Simulation summary

* tetragonal Hf1 Mg4 Sc1 (P4/mmm): DFT-r2SCAN closest Mg–Hf contact distance 3.13 angstrom, Mg–Mg nearest-neighbor distance 3.15 angstrom, Sc–Sc nearest-neighbor distance 3.17 angstrom
* monoclinic At3 Ba6 Bi1 Te2 (C2/m): r2SCAN+rVV10 closest Ba–Bi contact distance 3.43 angstrom, closest Ba–Te contact distance 3.44 angstrom, closest Ba–At contact distance 3.67 angstrom
* HfCuGe (I4/mmm): DFT-r2SCAN closest Cu–Ge contact distance 2.54 angstrom, closest Hf–Ge contact distance 2.72 angstrom
* cubic Eu1 Mn7 O12 (Im-3): r2SCAN+U closest Mn–O contact distance 1.94 angstrom, closest Eu–O contact distance 2.65 angstrom